Simulation summary

1. Si0.5Ge0.5(100)(2×1) with two H per dimer (one on each atom), etch step (*Ge)(*Si)Si(OH)2 + H2O(g) + H2O(g) → (*Ge)Si(OH)3 + *SiH + H2O(g) (H2O breaking the Si-Si back bond, with a second H2O as the proton's relay; once the site has reacted with 1 H2O), reacting Si with initial Si–O 1.64, 1.65 Å, Si–Si 2.36 Å and Si–Ge 2.41 Å, 2.36 Å bond cleaved, 1.22 nm² supercell: HSE06-D3(BJ)//r2SCAN+rVV10 (remark: r2SCAN+rVV10 missed its lab check on barriers; a lower path may exist; one random arrangement of the alloy; other bonds change too; the relay never takes the proton) barrier height ΔE‡ above the adsorbed pre-reaction complex 1.49 eV, ΔE‡ measured from the separated reactants 0.49 eV, E(TS) − E(adsorbed products) 2.46 eV, effective barrier (largest energy rise from an earlier to a later state along the pathway, including desorption) 1.49 eV
2. amorphous SiO2 bearing 2.1 trimethylsiloxy groups and 2.1 OH groups per nm², etch step (*O)3Si(OH) + HF(g) + H2O(g) → (*O)3SiF + H2O(g) + H2O(g) (HF replacing OH, with H2O as the proton's relay), initial coordination shell of the reacting Si: 4 O at 1.60, 1.61, 1.62 and 1.65 Å, scissile bond 1.62 Å, supercell area 1.45 nm²: RPBE//r2SCAN+rVV10 (remark: r2SCAN+rVV10 missed its lab check on barriers; one patch of a glass that a learned potential made; one site of one small amorphous model) barrier height ΔE‡ above the adsorbed pre-reaction complex 1.49 eV, ΔE‡ measured from the separated reactants 0.94 eV, E(TS) − E(adsorbed products) 1.20 eV, effective barrier (largest energy rise from an earlier to a later state along the pathway, including desorption) 1.49 eV
3. H-terminated Si(001)-(2×1), reaction GeH3SiH3(g) + H* → SiH3* + GeH4(g) (exchange with a surface group; the molecule's Si atom gives one of its own H atoms to the leaving group, and takes the surface's) at a surface Si atom, computational cell spanning 2.36 nm^2: rev-vdW-DF2//r2SCAN+rVV10 (remark: not checked against measurements; a lower path may exist) intrinsic activation energy (adsorbed state to transition state) 1.90 eV, E(TS) − E(separated reactants) 1.52 eV, E(TS) − E(adsorbed products) 1.86 eV, effective barrier with desorption included (largest climb from any state to a later one along the reaction path) 1.90 eV
4. clean AlAs(001)-c(4×4)β, reaction H2(g) → H* + H* (dissociative adsorption) at the two atoms of one dimer (bare As and bare As), the dimer is the middle one of its block, 1.28 nm² cell: HSE06-D3(BJ)//r2SCAN+rVV10 (remark: r2SCAN+rVV10 missed its lab check on barriers) ΔE‡ (from the adsorbed state) 2.16 eV, apparent barrier referenced to separated reactants 2.10 eV
5. five-coordinate site of GaF3(01-12), ligand transfer F* + B(CH3)3 → CH3* + BF(CH3)2, which hands CH3 to a top Ga atom (originally bonded to 5 F), in-plane supercell area: 2.01 nm2: HSE06-D3(BJ)//r2SCAN+rVV10 (remark: r2SCAN+rVV10 missed its lab check on barriers; a lower path may exist) barrier height measured from the adsorbed state 0.25 eV, energy of the TS referenced to the separated reactants -0.40 eV, reverse reaction barrier with the products still adsorbed 0.63 eV
6. (2×1) Ge(100) with Br on every dimer atom, one each, etch step (*Ge)2(*GeBr)GeBr + F(g) → (*Ge)2GeBrF + *GeBr• (F• breaking the Ge-Ge dimer bond), in-plane supercell area: 1.28 nm2: r2SCAN+rVV10 (remark: this method missed its lab check on barriers; a barrierless path may exist; any barrier to the etchant's arrival is left out; its electronic state is in doubt; semilocal DFT tends to lower or remove radicals' barriers; the saddle covers only a later part of the step) ETS − EIS 0.22 eV, energy of the TS referenced to the separated reactants -2.67 eV
7. amorphous hydrogenated silicon with 10 at.% hydrogen content (simulated as H12Si108), reaction Si-H + H2S → Si-SH + H2 of one molecule with one Si-H bond, low-product site with a 1.5 Å Si–H bond, target Si bound to 1 H and 3 Si, leaving H bound to 1 Si: r2SCAN+rVV10 (remark: barely checked against measurements; a learned potential made the glass; other bonds change too; probably about 0.2 eV too low, to judge by coupled cluster on molecules; includes the molecule's move from another atom, where it may react more easily) activation energy relative to the molecule's lowest-energy state next to the bond 1.81 eV
8. (NH2 + H)/AlN(10-10) (1 NH2 per top Al site, 1 H per top N site), etch step *Al + *NH2 + HCl(g) + H2O(g) → *Al-Cl + H2O(g) + NH3(g) (HCl turning NH2 into NH3, with H2O as the proton's relay), lateral cell size: 0.93 nm²: r2SCAN+rVV10 (remark: not checked against measurements; a higher saddle may lie on the way; the saddle covers only a later part of the step) reaction barrier relative to the initial structure of the pathway 1.35 eV, ΔE‡ measured from the separated reactants -1.05 eV, effective barrier (largest energy rise from an earlier to a later state along the pathway, including desorption) 1.48 eV
9. (0001) face of beta-Si3N4 carrying 6.0 NH2 and 6.0 NH groups per square nanometer, etch step (*N)2(*NH)Si(OH) + HF(g) + H2O(g) → (*N)2SiF(OH)···*NH2 + H2O(g) (HF adding across the Si-N back bond (to *NH), with H2O as the proton's relay), lateral cell size: 1.50 nm²: r2SCAN+rVV10 (remark: this method missed its lab check on barriers; a proton is already shared or passed in the adsorbed state) barrier height ΔE‡ above the adsorbed pre-reaction complex 1.38 eV
10. Hf2Si2O5N2 (amorphous), reaction Hf-O + NH3 → Hf-NH2 + H-O of one molecule with one Hf-O bond, a single 1.96 Å bond, picked for its low product energy, between the attacked Hf (bound to 6 O) and the leaving O (bound to 2 Hf, bond angle 147°): rev-vdW-DF2 on r2SCAN+rVV10 geometries (remark: barely checked against measurements; a learned potential made the glass; other bonds change too; probably about 0.2 eV too low, to judge by coupled cluster on molecules; the search is unsure in glasses with a metal; includes the molecule's move from another atom, where it may react more easily; the attacked bond doesn't fully break) activation energy relative to the molecule's lowest-energy state next to the bond 1.40 eV
11. clean SnO2(110) (rutile), ligand transfer O* + NbF5 → O-NbF4* + F*, which hands F to a top Sn atom (originally bonded to 5 O), in-plane supercell area: 1.29 nm2: HSE06-D3(BJ)//r2SCAN+rVV10 (remark: not checked against measurements; sensitive to the slab's thickness; the ligand ends on another atom; the saddle may be that of another motion) barrier height measured from the adsorbed state 0.17 eV, energy of the TS referenced to the separated reactants -2.18 eV, reverse activation barrier, Ea,rev 0.72 eV, overall barrier (largest rise from any state to a later one) 0.17 eV
12. fluorinated wurtzite ZnO(10-10) with 11.9 F/nm², ligand transfer F* + AlF(CH3)2 → CH3* + AlF2(CH3), which hands CH3 to a top Zn atom (originally bonded to 4 F and 1 O), in-plane supercell area: 1.34 nm2: r2SCAN+rVV10 (remark: this method missed its lab check on barriers; a higher saddle may lie on the way; the surface is metastable, as it has a lower form) barrier height measured from the adsorbed state 0.51 eV, energy of the TS referenced to the separated reactants -1.34 eV, reverse reaction barrier with the products still adsorbed 0.97 eV
13. otherwise unpassivated GaN(10-10) surface, reaction H2(g) + Cl* → H* + HCl(g) (exchange with a surface group; the molecule's H atom bonds to the surface group's Cl atom, and the rest of the molecule stays on the surface) at a surface Ga atom, next to an H-covered N atom, in-plane cell area 1.32 nm²: r2SCAN+rVV10 (remark: not checked against measurements; the products lie above the transition state; the saddle covers only part of the step) ΔE‡ (from the adsorbed state) 0.64 eV, apparent barrier referenced to separated reactants 0.45 eV, overall reaction barrier, maximum energy rise from any state to a subsequent state, including product desorption 1.43 eV
14. clean GaP(110) slab, reaction Bi(CH3)3(g) → Bi(CH3)2* + CH3* (dissociative adsorption; Bi(CH3)2 goes to the P atom and CH3 to the Ga atom) at two bonded surface atoms (bare Ga and bare P), computational cell spanning 1.25 nm^2: r2SCAN+rVV10 (remark: this method missed its lab check on barriers) intrinsic activation energy (adsorbed state to transition state) 1.11 eV, E(TS) − E(separated reactants) 0.14 eV, activation energy of the backward reaction 1.78 eV
15. hydroxylated bixbyite In2O3(111) (3.4 bridging OH nm⁻²), reaction O-GaCl2* + H2O → O-GaCl(OH)* + HCl (co-reactant's ligand exchange; following O-H* + GaCl3 → O-GaCl2* + HCl; the grafted Ga is bonded to one O and one OH of the surface), 1.78 nm² simulation cell: ωB97M-V//r2SCAN+rVV10 (remark: r2SCAN+rVV10 missed its lab check on barriers; a lower path may exist; the barrier may be largely the molecule's release from another site) ΔE‡ (from the adsorbed state) 1.44 eV, apparent barrier referenced to separated reactants 0.36 eV, reverse barrier (largest rise from a minimum to a saddle) 0.13 eV, overall reaction barrier, maximum energy rise from any state to a subsequent state, including product desorption 1.74 eV
16. fluorinated α-phase Al2O3(0001) with 10.2 F per square nanometre, ligand transfer F* + SiCl3(CH3) → Cl* + SiFCl2(CH3), which hands Cl to a top Al atom (originally bonded to 2 O and 2 F), in-plane supercell area: 1.37 nm2: rev-vdW-DF2//r2SCAN+rVV10 (remark: r2SCAN+rVV10 missed its lab check on barriers; the barrier may be largely the molecule's release from another site; the starting site has a lower form) barrier height measured from the adsorbed state 0.53 eV, energy of the TS referenced to the separated reactants 0.15 eV, reverse reaction barrier with the products still adsorbed 0.48 eV
17. Si4O5N2 (amorphous), reaction Si-O + HBr → Si-Br + H-O of one molecule with one Si-O bond, reaction at the bond whose TS lies lowest of those examined: r2SCAN on r2SCAN+rVV10 geometries (remark: barely checked against measurements; a learned potential made the glass; probably about 0.2 eV too low, to judge by coupled cluster on molecules) activation energy relative to the molecule's lowest-energy state next to the bond 0.36 eV
18. hydroxylated m-ZrO2(-111) surface with 2.3 nm⁻² terminal OH, 2.3 nm⁻² bridging OH and 2.3 nm⁻² H2O, reaction O-H* + TiCl4 → O-TiCl3* + HCl (first ligand exchange), computational cell spanning 1.33 nm^2: RPBE//r2SCAN+rVV10 (remark: r2SCAN+rVV10 missed its lab check on barriers; a lower path may exist; other bonds change too) intrinsic activation energy (adsorbed state to transition state) 0.55 eV, E(TS) − E(separated reactants) 0.69 eV, barrier for the reverse step from an intermediate 0.76 eV, effective barrier with desorption included (largest climb from any state to a later one along the reaction path) 0.69 eV
19. amorphous TiSi2O6, reaction Si-O + H2O → Si-OH + H-O of one molecule with one Si-O bond, at one 1.64 Å bond picked for a low product, with the attacked Si bonded to 4 O, and the leaving O to 1 Si and 1 Ti at an angle of 140° to the bond: PBE0-D3(BJ) on r2SCAN+rVV10 geometries (remark: barely checked against measurements; a learned potential made the glass; other bonds change too; probably about 0.2 eV too low, to judge by coupled cluster on molecules; the search is unsure in glasses with a metal; includes the molecule's move from another atom, where it may react more easily) activation energy relative to the molecule's lowest-energy state next to the bond 0.92 eV
20. bare Al(111), reaction C5H5* + H* → CpH (ligand's removal by adsorbed hydrogen; following CpH → C5H5* + H*), 1.10 nm² cell: rev-vdW-DF2//r2SCAN+rVV10 (remark: not checked against measurements) activation barrier 0.65 eV, reverse activation barrier measured from the adsorbed final state 0.97 eV, overall reaction barrier, maximum energy rise from any state to a subsequent state, including product desorption 0.76 eV
21. bare monoclinic WO3(001), reaction H2 → H* + H* (dissociative adsorption), 1.08 nm² cell: RPBE//r2SCAN+rVV10 (remark: r2SCAN+rVV10 missed its lab check on barriers) ΔE‡ (from the adsorbed state) 1.32 eV, apparent barrier referenced to separated reactants 1.41 eV, barrier for the reverse reaction -0.04 eV, overall energy barrier (largest rise from any state to a later one) 1.44 eV
22. non-crystalline HfO2 with 6.7 F atoms per square nanometre, ligand transfer F* + GaCl3 → Cl* + GaFCl2, which hands Cl to a top Hf atom (originally bonded to 5 F and 1 O), in-plane supercell area: 1.19 nm2: HSE06-D3(BJ)//r2SCAN+rVV10 (remark: r2SCAN+rVV10 missed its lab check on barriers; a higher saddle may lie on the way; a lower path may exist; one patch of a glass that a learned potential made; the barrier may be largely the molecule's release from another site; the surface is metastable, as it has a lower form) barrier height measured from the adsorbed state 0.86 eV, energy of the TS referenced to the separated reactants -0.84 eV, reverse reaction barrier with the products still adsorbed 0.31 eV
23. SrTiO3(001) (tetragonal phase, SrO termination, no adsorbates), etch step SOCl2(g) → Cl (on 4 Sr) + SOCl (on 1 O and 3 Sr), with the surface's Ti-O, Sr-O, Sr-O and Sr-O parted (SOCl2 breaking its S-Cl bond), in-plane supercell area: 1.21 nm2: RPBE//r2SCAN+rVV10 (remark: not checked against measurements; a higher saddle may lie on the way; a lower path may exist; the path starts from an adduct; the saddle covers only a later part of the step; the saddle may be that of another motion) ETS − EIS -0.11 eV, energy of the TS referenced to the separated reactants -3.30 eV, overall barrier (largest rise from any state to a later one) 0.00 eV
24. otherwise unpassivated InN(10-10) surface, reaction H* + H* → H2(g) (recombinative desorption) at two top atoms that face each other across a trough (In-H and N-H), 1.61 nm² simulation cell: RPBE//r2SCAN+rVV10 (remark: r2SCAN+rVV10 missed its lab check on barriers) activation barrier 1.48 eV, reverse activation barrier measured from the adsorbed final state 0.13 eV, overall reaction barrier, maximum energy rise from any state to a subsequent state, including product desorption 1.48 eV
25. LaF3(0001), ligand transfer F* + HI → I* + HF, which hands I to a top La atom (originally bonded to 9 F), 1.33 nm² cell: RPBE//r2SCAN+rVV10 (remark: r2SCAN+rVV10 missed its lab check on barriers; a higher saddle may lie on the way; a lower path may exist; other bonds change too; the saddle may be that of another motion) barrier height measured from the adsorbed state 0.10 eV, energy of the TS referenced to the separated reactants 0.30 eV, reverse reaction barrier with the products still adsorbed 0.32 eV
26. (110) face of GaAs with no preadsorbed species, etch step *Ga + *AsH2 + HF(g) → *Ga-F + AsH3(g) (HF turning AsH2 into AsH3; once the site has reacted with 2 HF), lateral cell size: 1.35 nm²: rev-vdW-DF2//r2SCAN+rVV10 (remark: not checked against measurements) barrier height ΔE‡ above the adsorbed pre-reaction complex 0.09 eV, ΔE‡ measured from the separated reactants -0.20 eV, E(TS) − E(adsorbed products) 0.39 eV
27. GeSe2 (amorphous), reaction Ge-Se + H2S → Ge-SH + H-Se of one molecule with one Ge-Se bond, reaction at the bond whose TS lies lowest of those examined: r2SCAN+rVV10 (remark: barely checked against measurements; a learned potential made the glass; probably about 0.2 eV too low, to judge by coupled cluster on molecules; the attacked bond doesn't fully break) activation energy relative to the molecule's lowest-energy state next to the bond 0.52 eV
28. amorphous La2Si2O7, reaction Si-O + NH3 → Si-NH2 + H-O of one molecule with one Si-O bond, at one 1.62 Å bond picked for a low transition state, with the attacked Si bonded to 4 O, and the leaving O to 1 Si and 2 La at angles of 85° and 125° to the bond: PBE0-D3(BJ) on r2SCAN+rVV10 geometries (remark: barely checked against measurements; a learned potential made the glass; other bonds change too; probably about 0.2 eV too low, to judge by coupled cluster on molecules; the search is unsure in glasses with a metal; the highest of 3 saddles; includes the molecule's move from another atom, where it may react more easily; a higher saddle may lie on the way) activation energy relative to the molecule's lowest-energy state next to the bond 1.60 eV
29. hydroxylated hexagonal La2O3(0001), with 10.0 OH per nm², reaction OH* + H2O2 → OOH* + H2O (surface group's replacement), 1.20 nm² cell: r2SCAN+rVV10 (remark: not checked against measurements; a higher saddle may lie on the way; the barrier may be largely the molecule's release from another site; the product isn't quite the equation's) ΔE‡ (from the adsorbed state) 0.45 eV, apparent barrier referenced to separated reactants -0.86 eV, reverse activation barrier measured from the adsorbed final state 0.00 eV, overall reaction barrier, maximum energy rise from any state to a subsequent state, including product desorption 0.92 eV